Calculated properties

r²SCAN+rVV10//rev-vdW-DF2 gives the AlF3 adsorbate on Mo(321) (remark: the same calculation in rev-vdW-DF2 missed its lab check on binding energies) a harmonic ΔG_ads at 200 °C, 10 Pa of -1.85 eV, a harmonic ΔG_ads at 300 °C, 10 Pa of -1.60 eV and a harmonic ΔG_ads at 400 °C, 10 Pa of -1.36 eV.

rev-vdW-DF2 predicts that SiHCl3 adsorbed on Ni/Si-terminated NiSi(111) (remark: this method missed its lab check on binding energies) has a harmonic ΔG_ads at 200 °C, 10 Pa of 0.78 eV, a harmonic ΔG_ads at 300 °C, 10 Pa of 1.02 eV and a harmonic ΔG_ads at 400 °C, 10 Pa of 1.25 eV.

rev-vdW-DF2 gives the CH3CH(CH3)OH adsorbate on Ni(111) (remark: this method missed its lab check on binding energies) a harmonic ΔG_ads at 200 °C, 10 Pa of 0.52 eV, a harmonic ΔG_ads at 300 °C, 10 Pa of 0.76 eV and a harmonic ΔG_ads at 400 °C, 10 Pa of 1.01 eV.

optB88-vdW//rev-vdW-DF2 predicts that MoCl3 adsorbed on Si-terminated Mo5Si3(110) (remark: the same calculation in rev-vdW-DF2 missed its lab check on binding energies) has a harmonic ΔG_ads at 200 °C, 10 Pa of -3.30 eV, a harmonic ΔG_ads at 300 °C, 10 Pa of -3.01 eV and a harmonic ΔG_ads at 400 °C, 10 Pa of -2.72 eV.

rev-vdW-DF2 gives the O2 adsorbate on Ru(10-15) (remark: this method missed its lab check on binding energies; some starts fell apart, so it may be short-lived) a harmonic ΔG_ads at 200 °C, 10 Pa of -1.65 eV, a harmonic ΔG_ads at 300 °C, 10 Pa of -1.41 eV and a harmonic ΔG_ads at 400 °C, 10 Pa of -1.17 eV.

r²SCAN+rVV10//rev-vdW-DF2 predicts that MoOCl3 adsorbed on Mo/Si-terminated tetragonal MoSi2(110) (remark: the same calculation in rev-vdW-DF2 missed its lab check on binding energies) has a harmonic ΔG_ads at 200 °C, 10 Pa of -3.12 eV, a harmonic ΔG_ads at 300 °C, 10 Pa of -2.81 eV and a harmonic ΔG_ads at 400 °C, 10 Pa of -2.50 eV.

RPBE//rev-vdW-DF2 predicts that the AlH3 adsorbate on W(110) (remark: the same calculation in rev-vdW-DF2 missed its lab check on binding energies) has a harmonic ΔG_ads at 200 °C, 10 Pa of -1.86 eV, a harmonic ΔG_ads at 300 °C, 10 Pa of -1.62 eV and a harmonic ΔG_ads at 400 °C, 10 Pa of -1.39 eV.

optB88-vdW//rev-vdW-DF2 gives BH2OC(CF3)(CHC(CF3)(O)) adsorbed on Rh(211) (remark: the same calculation in rev-vdW-DF2 missed its lab check on binding energies) a harmonic ΔG_ads at 200 °C, 10 Pa of -1.52 eV, a harmonic ΔG_ads at 300 °C, 10 Pa of -1.22 eV and a harmonic ΔG_ads at 400 °C, 10 Pa of -0.92 eV.

RPBE//rev-vdW-DF2 predicts that the CH3CN adsorbate on the Al/Co-terminated CoAl(110) facet (remark: the same calculation in rev-vdW-DF2 missed its lab check on binding energies) has a harmonic ΔG_ads at 200 °C, 10 Pa of 0.12 eV, a harmonic ΔG_ads at 300 °C, 10 Pa of 0.38 eV and a harmonic ΔG_ads at 400 °C, 10 Pa of 0.64 eV.

r²SCAN+rVV10//rev-vdW-DF2 gives SiH3OH* on Si-terminated Mo3Si(110) (remark: the same calculation in rev-vdW-DF2 missed its lab check on binding energies) a harmonic ΔG_ads at 200 °C, 10 Pa of -0.40 eV, a harmonic ΔG_ads at 300 °C, 10 Pa of -0.13 eV and a harmonic ΔG_ads at 400 °C, 10 Pa of 0.13 eV.

r²SCAN+rVV10//rev-vdW-DF2 predicts that Ta(CH3)3Cl2 adsorbed on Si-terminated TaSi2(10-12) (remark: the same calculation in rev-vdW-DF2 missed its lab check on binding energies) has a harmonic ΔG_ads at 200 °C, 10 Pa of 0.50 eV, a harmonic ΔG_ads at 300 °C, 10 Pa of 0.86 eV and a harmonic ΔG_ads at 400 °C, 10 Pa of 1.21 eV.

r²SCAN+rVV10//rev-vdW-DF2 gives SiH3CH2CHCH2 adsorbed on Si-terminated CoSi2(111) (remark: the same calculation in rev-vdW-DF2 missed its lab check on binding energies) a harmonic ΔG_ads at 200 °C, 10 Pa of 0.37 eV, a harmonic ΔG_ads at 300 °C, 10 Pa of 0.65 eV and a harmonic ΔG_ads at 400 °C, 10 Pa of 0.93 eV.

optB88-vdW//rev-vdW-DF2 gives Al(N(CH3)2)Cl2 adsorbed on the aluminum-terminated (110) surface of γ-phase TiAl (remark: the same calculation in rev-vdW-DF2 missed its lab check on binding energies) a harmonic ΔG_ads at 200 °C, 10 Pa of -1.04 eV, a harmonic ΔG_ads at 300 °C, 10 Pa of -0.75 eV and a harmonic ΔG_ads at 400 °C, 10 Pa of -0.47 eV.

r²SCAN+rVV10//rev-vdW-DF2 gives the CH3CHCHC(CH3)O adsorbate on the Al/Ni-terminated NiAl(110) facet (remark: the same calculation in rev-vdW-DF2 missed its lab check on binding energies) a harmonic ΔG_ads at 200 °C, 10 Pa of -0.09 eV, a harmonic ΔG_ads at 300 °C, 10 Pa of 0.22 eV and a harmonic ΔG_ads at 400 °C, 10 Pa of 0.52 eV.

rev-vdW-DF2 gives Ir(CH2CHCH2)(CO)3 adsorbed on Ir(111) (remark: this method missed its lab check on binding energies; a bond is so stretched that an adsorbate may be little more than its pieces; a ligand is bound by another atom than usual; some starts fell apart, so it may be short-lived) a harmonic ΔG_ads at 200 °C, 10 Pa of -2.31 eV, a harmonic ΔG_ads at 300 °C, 10 Pa of -1.98 eV and a harmonic ΔG_ads at 400 °C, 10 Pa of -1.65 eV.

optB88-vdW//rev-vdW-DF2 gives CH3CH(CH3)OH adsorbed on Si-terminated C49-TiSi2(021) (axes a < c < b) (remark: the same calculation in rev-vdW-DF2 missed its lab check on binding energies) a harmonic ΔG_ads at 200 °C, 10 Pa of 0.54 eV, a harmonic ΔG_ads at 300 °C, 10 Pa of 0.79 eV and a harmonic ΔG_ads at 400 °C, 10 Pa of 1.03 eV.